First-principles data

formula & symmetry & method & remark & result \\
\hline
C14H14CdN4S2 & P2_1/c & hybrid DFT (HSE06) & - & theoretical E_g^dir 4.50 eV; theoretical fundamental gap including spin–orbit effects 4.49 eV \\
Ce(PO4)Cl & C2/m & DFT (r2SCAN) & - & atomic volume 15 Å3/atom \\
Dy2Fe12P7 & Pm & DFT (r2SCAN) & - & average Bader volume of Dy 14.5 Å³; average Bader volume of Fe 10.8 Å³; average Bader volume of P 16.0 Å³ \\
CsGdTeSe & P63mc & r2SCAN+rVV10 & - & atomic volume 36 Å3/atom \\
La3ZrN4 & Cmmm & DFT (r2SCAN) & - & real part of the dielectric constant at a wavelength of 633 nm 4.9; optical dielectric constant (imaginary part, 633 nm) 2.8 \\
ScNi2Sn & P63/mmc & DFT (r2SCAN) & - & Sc 3d electron count per atom (filled states) 1.9; barycentre of the filled part of the Sc 3d band referenced to the Fermi energy -2.01 eV; Ni 3d electron count per atom (filled states) 8.9; barycentre of the filled part of the Ni 3d band referenced to the Fermi energy -1.78 eV; Sn 5s electron count per atom (filled states) 1.4; barycentre of the filled part of the Sn 5s band referenced to the Fermi energy -8.22 eV \\
alpha-sodium ferrite & R-3m & r2SCAN+U shifted to the HSE06 gap & - & absorption threshold for vertical transitions at α = 1 μm⁻¹ 3.82 eV; theoretical onset–gap separation (E_onset − E_gap) 0.93 eV; absorption threshold for vertical transitions at α = 10 μm⁻¹ 3.90 eV; coefficient of direct absorption for 589 nm light 0.00 per μm; ideal solar cell efficiency for a 0.5 μm thick absorber with direct absorption only 0.3 % \\
Na5CuF8 & Cmmm & DFT (r2SCAN) & - & Cu atomic magnetic moment μ(Cu) 1.21 Bohr magnetons \\
Li2ReF6 & P4_2/mnm & DFT (r2SCAN) & - & hole effective mass in the ab plane 6.9 m_e \\
orthorhombic holmium cobaltite & - & hybrid DFT (HSE06) & 4f levels left out & theoretical E_g 3.2 eV \\
Cs2SrPa2O7 & I4/mmm & DFT (r2SCAN) & - & ab-plane effective electron mass 21 m_e; electron effective mass along c 47 m_e \\
Ni2PdSe6 & C2/m & r2SCAN+rVV10 & - & Ni 3d electron count per atom (filled states) 8.6; barycentre of the filled part of the Ni 3d band referenced to the Fermi energy -2.84 eV; Pd 4d electron count per atom (filled states) 8.8; barycentre of the filled part of the Pd 4d band referenced to the Fermi energy -4.03 eV; Se 4p electron count per atom (filled states) 4.3; barycentre of the filled part of the Se 4p band referenced to the Fermi energy -3.74 eV \\
KCu4S3 & P4/mmm & DFT (r2SCAN) & - & electric field gradient (EFG) V_zz at potassium nuclei -0.60 ×10²¹ V/m²; asymmetry parameter η of the K EFG tensor 0.00; abs(C_Q) for K 0.880 MHz; highest ν_NQR(K) 0.440 MHz; electric field gradient (EFG) V_zz at copper nuclei -3.95 ×10²¹ V/m²; asymmetry parameter η of the Cu EFG tensor 0.16 \\
AuInTe2 & P-1 & r2SCAN+rVV10 shifted to the HSE06 gap & - & theoretical onset–gap separation (E_onset − E_gap) 0.50 eV; absorption threshold for vertical transitions at α = 10 μm⁻¹ 2.10 eV; coefficient of direct absorption for 589 nm light 10 per μm; ideal solar cell efficiency for a 0.5 μm thick absorber with direct absorption only 15.5 % \\
VMnRu4Si2 & R-3m & DFT (r2SCAN) & - & mean net atomic charge of V from Bader analysis 1.25 e; mean net atomic charge of Mn from Bader analysis 0.82 e; mean net atomic charge of Ru from Bader analysis -0.74 e; mean net atomic charge of Si from Bader analysis 0.44 e \\
Hg2MnTe3 & P3m1 & r2SCAN+rVV10 shifted to the HSE06 gap & - & static refractive index n(0) 3.19; electronic dielectric constant 10.2; optical constant n at 589 nm 3.58; optical anisotropy Δn in the long-wavelength limit 0.103; birefringence at 589 nm 0.406; absorption threshold for vertical transitions at α = 1 μm⁻¹ 0.77 eV \\